Computed values

| Formula | Symmetry | Case | Theory | Remark | Formation energy [eV] |
|---|---|---|---|---|---|
| WMoTe4 | #187 | neutral Te-on-Mo antisite, 24-atom cell, from the pure elements | optB88-vdW | doubtful: it includes the strain energy of another functional's geometry | 3.63 |
| Mg2CdZnO4 | #156 | neutral Cd vacancy defect, 32-atom cell, from the pure elements | SevenNet-0 (machine-learned potential) | - | 4.12 |
| Ta3TiC4 | #65 | neutral Ti vacancy defect, 32-atom cell, from the pure elements | PET-MAD-S 1.6 (machine-learned potential) | - | 5.42 |
| LiCoAs | #129 | neutral Li vacancy defect, 24-atom cell, from the pure elements | PBEsol | - | 1.27 |
| AgCuIn4 | #97 | neutral In-on-Cu antisite, 24-atom cell, from the pure elements | PET-OMat-S (machine-learned potential) | - | 0.09 |
| hafnium zirconate (HfZrO4) | #115 | neutral Hf vacancy defect, 24-atom cell, from the pure elements | LDA | doubtful: it includes the strain energy of another functional's geometry | 17.69 |
| Co2CrSi | #225 | neutral Co vacancy defect, 32-atom cell, from the pure elements | PBE | doubtful: it includes the strain energy of another functional's geometry | 0.42 |
| Zn4HfSiO8 | I-4 | neutral Hf interstitial, 28-atom cell, from the pure elements | PBE | doubtful: it includes the strain energy of another functional's geometry | 1.91 |
| GeSb2Se2Te2 | R3m | neutral Sb interstitial, 28-atom cell, from the pure elements | LDA | - | 2.52 |
| Ga2AsSb | #160 | neutral Ga vacancy defect (next to 4 As), 32-atom cell, from the pure elements | PBEsol | - | 2.77 |
| GeSi4C5 | Cm | neutral Ge-on-C antisite (site 5 of 5), 30-atom cell, from the pure elements | PBEsol | doubtful: it includes the strain energy of another functional's geometry | 3.37 |
| ScInN2 | #156 | neutral Sc-on-In antisite (site 1 of 3), 36-atom cell, from the pure elements | PBEsol | - | -4.22 |
| calcium difluoride (CaF2) | #225 | neutral Ca self-interstitial, 24-atom cell, F-rich | SevenNet-0 (machine-learned potential) | - | 16.74 |
| Pt2SSe3 | #6 | neutral Se vacancy defect (site 3 of 3), 24-atom cell, from the pure elements | vdW-DF-C09 | doubtful: it includes the strain energy of another functional's geometry | 2.03 |
| Cu2Sb-type manganese aluminum germanide | - | neutral Al-on-Mn antisite, 24-atom cell, from the pure elements | PBEsol | - | 0.89 |
| SnGeO4 | #65 | neutral Sn-on-Ge antisite, 24-atom cell, from the pure elements | MACE-MPA-0 (machine-learned potential) | - | -0.08 |
| CuTe2 | Pa-3 | neutral Cu-on-Te antisite, 24-atom cell, Te-rich | PBE | - | 0.80 |
| WMoSe2Te2 | #187 | neutral W vacancy defect, 24-atom cell, from the pure elements | rev-vdW-DF2 | doubtful | 2.15 |
| Sn2SeTe | #166 | neutral Sn self-interstitial, 28-atom cell, from the pure elements | PBE | - | 2.34 |
| lead metastannate (PbSnO3) | #161 | neutral Sn-on-Pb antisite, 30-atom cell, from the pure elements | revPBE+D3(BJ) | doubtful: it includes the strain energy of another functional's geometry | 0.28 |
| Cd3ZnS4 | #215 | neutral Zn vacancy defect, 32-atom cell, from the pure elements | PBE | doubtful: it includes the strain energy of another functional's geometry | 4.06 |
| WMoSe2S2 | #156 | neutral W vacancy defect (next to 6 S), 36-atom cell, from the pure elements | r²SCAN+rVV10 | - | 5.73 |
| boron subphosphide (B6P) | #166 | neutral B vacancy defect (next to 6 B), 28-atom cell, P-rich | PBEsol | doubtful: it includes the strain energy of another functional's geometry | 4.62 |
| Janus PtSSe | P3m1 | neutral S vacancy, 27-atom cell, from the pure elements | PET-OMat-S (machine-learned potential) | doubtful: it includes the strain energy of another functional's geometry | 1.49 |